Crystal & Space group & System & Method & Remark & Result \\
\hline
bare CoSi2(111), ending in a Si-Co-Si trilayer & - & I atom (bonded to Hf, and to Co and Si of the surface; one of 2 alike) of intact adsorbed HfI4, coverage 0.91 per nm² & PBEsol ΔSCF on r2SCAN+rVV10 geometries & not checked against measurements; at best metastable, as a reacted form is lower & ΔBE(I 3d5/2) vs. I bonded to Hf in HfI4(g) (adsorbate-free surface work function Φ added) -1.26 eV \\
4H-SiC & P63mc, no. 186 & pair made of a Sc dopant on a Si site and the O interstitial, 4H polytype, charge 0, spin 1/2, on the quasi-cubic site of Si, about Cs symmetry, nucleus: Si with 4 C at 1.84 to 1.93 Å, 4.8 Å from the atom with the most spin & DD-PBE0 on HSE06 geometries & the isotropic part lacks core polarization & isotropic HFCC of ²⁹Si -8.07 MHz; anisotropic part b of the silicon-29 hyperfine interaction (where A∥ = a + 2b) -1.72 MHz \\
single Zn atom adsorbed on W(211) & - & - & PBEsol & the same calculation in r2SCAN+rVV10 missed its lab check on metal adatoms & adatom adsorption energy E_ads (gas-phase atom as zero, negative if bound) -2.334 eV \\
V diffusion along the [1-210] symmetric tilt boundary with a (10-12) boundary plane in hcp Ru & - & - & r2SCAN & this method missed its lab check & excess energy of V on a substitutional site over the most favorable V configuration there 0.00 eV; energy of substitutional V paired with an Ru-site vacancy, relative to the lowest-energy V state there 1.55 eV; V interstitial(cy) energy relative to the V ground-state configuration there 3.40 eV \\